At the r2SCAN+rVV10 level, a C atom (bonded to O and Co; one of 5 alike) of intact adsorbed dicobalt hexacarbonyl tert-butylacetylene on bare monoclinic-phase HfO2 (-111) substrate (adsorption density 0.76 nm⁻²) (remark: at best metastable, as a reacted form is lower) shows a bond distance R(C–O) of 1.14 Å, a bond distance R(C–Co) of 1.77 Å and a vertical position with respect to the top non-H surface atom prior to adsorption of 4.2 Å. At the r2SCAN+rVV10 level, the reaction SiH3* → SiH2* + H* (decomposition of an adsorbed fragment; the group's H moves to a surface Ga atom that is two bonds from its site, and its Si atom bonds to a surface P atom that is three or more bonds from its site) at two bonded surface atoms (Ga-SiH3 and P-H) on otherwise clean GaP(110) (1.25 nm² cell) shows a change in outward electric dipole moment per cell on forming the activated complex from the unreacted surface of 0.11 e Å and a change in the supercell's outward dipole moment upon forming the adsorbed products from the surface before the step of 0.14 e Å. At the binary-encounter-Bethe (BEB) theory on G0W0 levels//ωB97X-D3(BJ) level, gaseous ZnEt2(NHMe2) (name: (dimethylamine)diethylzinc) (remark: not checked against measurements) shows a total electron-impact ionization cross section at 10 eV of 0.533 Å², a total electron-impact ionization cross section at 12 eV of 1.32 Å², a total electron-impact ionization cross section at 15 eV of 3.73 Å², a total electron-impact ionization cross section at 20 eV of 8.83 Å², a total electron-impact ionization cross section at 30 eV of 16.4 Å² and a total electron-impact ionization cross section at 50 eV of 22.8 Å². At the DFT-r2SCAN level, a Ga atom (bonded to 4 O; 2.46 Å from the defect) at interstitial H (charge +1; as a hydroxyl; nearest metals Ga at 2.5 Å, In at 2.7 Å, In at 3.0 Å, Zn at 3.0 Å and Ga at 3.1 Å) in amorphous oxide with a metal composition of In:Ga:Zn = 1:2:1 (remark: such values missed their lab check; a learned potential made the glass) shows a ⁷¹Ga QCC (C_Q) of 10.8 MHz and a quadrupolar asymmetry parameter η_Q of 0.80.